Simulation summary

Calculations on Si on Ga's site next to a vacancy of P in zinc-blende GaP in F-43m with HSE (remark: Si_Ga–v_P can rearrange into a lower defect) yield a net spin moment (charge +2) of 0 μB, a net spin moment (charge 0) of 0 μB and a net spin moment (charge -1) of 1 μB.
When ZnTe (cubic, F-43m) is measured, the electron affinity is 3.53 eV (298 K). With r²SCAN+rVV10, we obtain for the (10-12) surface of ZnTe in P6422 (ending in ZnTe over ZnTe and ZnTe, from the bulk band edges) an electron affinity of 4.27 eV.
With HSE, we obtain for the C-C pair (C_N–C_Si) in β-Si3N4 a transition level above valence band (+3/+2) of 0.02 eV, a transition level below conduction band (+3/+2) of 5.75 eV, a transition level above valence band (+2/+1) of 0.23 eV, a transition level below conduction band (+2/+1) of 5.55 eV, a transition level above valence band (+1/0) of 0.87 eV and a transition level below conduction band (+1/0) of 4.90 eV.
With HSE, we obtain for H in an interstitial position in tetragonal Cu2MgTiS4 in I-42m, No. 121 a transition level above valence band (+1/0) of 1.13 eV, a transition level below conduction band (+1/0) of 0.81 eV, a transition level above valence band (0/-1) of 1.43 eV and a transition level below conduction band (0/-1) of 0.52 eV.